At the PBEsol on HSE06 geometries level, P(In)–P(In) in zinc blende InP (No. 216) (charge +1, spin 1/2, about C1 symmetry, nucleus: P with 4 In at 2.56 to 2.59 Å, 4.21 Å from the atom with the most spin) (remark: this charge is never the stable one; the isotropic part lacks core polarization; in a test radical the isotropic part was over 25% off the all-electron value) shows an isotropic component of the phosphorus-31 hyperfine tensor of 107 MHz and a b(³¹P) (A∥ = a + 2b) of 7.34 MHz.